Calculated properties

crystal  case  functional  remark  most stable charge state from the VBM to the CBM of 4H-SiC [e]
P on Si's site near the interface of nitrided SiO2 on the polar faces of 4H-SiC  5.8 Å into the 4H-SiC from interface 1, the Si face, (0001), of 4H-SiC against nitrided SiO2  HSE06  one site in one model; shallow levels aren't counted  1